DFT results

At the transition-state theory on HSE06-D3(BJ)//r2SCAN+rVV10 level, the reaction O-[C3H9Si]* + InCp → O-In* + [C3H9Si]C5H5 (InCp = (cyclopentadienyl)indium) at a full inhibitor layer of (dimethylamino)trimethylsilane (bound by SiMe3(NMe2) + H* → SiC3H9* + C2H7N; 2.5 per nm²) on amorphous HfO2 with 6.7 OH per nm² (1.19 nm² cell, gas at 10 Pa) (remark: not checked against measurements; a higher saddle may lie on the way; from a constrained structure, not a true saddle; one patch of a glass that a learned potential made; with estimated vibrations) shows a log10 of the rate constant from the adsorbed state in s⁻¹ at 250 °C of -14.0.